Calculated properties

formula & space group & case & functional & remark & result \\
\hline
Ir$_2$CuZn$_5$ & I4/mmm & neutral missing zinc atom (next to 4 Ir and 8 Zn), supercell size: 32 atoms & HSE06 & - & density of states within about 0.4 eV of the Fermi energy 0.261 states/eV per atom \\
YScIn$_2$N$_4$ & I$\bar{4}$m2 & (1 0 0) surface, 4.7 Å thick & N12-SX & - & VBM depth below vacuum 4.11 eV \\
LaH$_3$ & P6$_3$/mmc & - & PET-MAD-S 1.6 (machine-learned potential) & - & volume 12.4 Å^3/atom \\
4H-BaRuO$_3$ & P6$_3$/mmc & iron replacing ruthenium, on 1 of 8 sublattice sites & PBEsol & doubtful & substitution energy -0.81 eV \\
HgZnS$_2$ & Pm & neutral sulfur self-interstitial, 24-atom simulation cell, with respect to the elemental phases & SCAN & doubtful: it includes the strain energy of another functional's geometry & E$_f$ 1.66 eV \\
ZrTi$_3$C$_2$Se$_2$ & P3m1 & neutral missing titanium atom (site 2 of 3), supercell size: 32 atoms & r²SCAN & - & calculated E$_{gap}$ (HOMO-LUMO) 0.000 eV \\
Mg$_3$Cu$_2$Zn$_2$P$_4$ & P$\bar{3}$m1 & neutral antisite copper on the zinc sublattice, 33-atom simulation cell, with respect to the elemental phases & MACE-MPA-0 (machine-learned potential) & - & E$_f$ -0.13 eV \\
Ta3Mo3Al2C4 & P-3m1 & - & PBEsol & - & density of states within about 0.4 eV of the Fermi energy 0.467 states/eV per atom \\